We ran a learned potential, on slabs that it relaxed and DFT didn't on Cu6F24LiTl8Y (#200) and found that its mean surface energy of the equilibrium shape, from slabs that a learned potential relaxed and DFT didn't is 0.46 J/m², its share of the equilibrium shape on its main form of face, from slabs that a learned potential relaxed and DFT didn't is 72 %, its flatness of the equilibrium shape, from slabs that a learned potential relaxed and DFT didn't is 1, its elongation of the equilibrium shape, from slabs that a learned potential relaxed and DFT didn't is 1 and its sphericity of the equilibrium shape, from slabs that a learned potential relaxed and DFT didn't is 0.95. We ran a learned potential, on slabs that it relaxed and DFT didn't on HgIn2SnP4 (P-42m) and found that its mean surface energy of the equilibrium shape, from slabs that a learned potential relaxed and DFT didn't is 0.86 J/m², its share of the equilibrium shape on its main form of face, from slabs that a learned potential relaxed and DFT didn't is 19 %, its flatness of the equilibrium shape, from slabs that a learned potential relaxed and DFT didn't is 1, its elongation of the equilibrium shape, from slabs that a learned potential relaxed and DFT didn't is 1.1 and its sphericity of the equilibrium shape, from slabs that a learned potential relaxed and DFT didn't is 0.97.